Within HSE06 hybrid DFT, IrAsSe (No. 198) is found to have a calculated E_gap of 2.1 eV.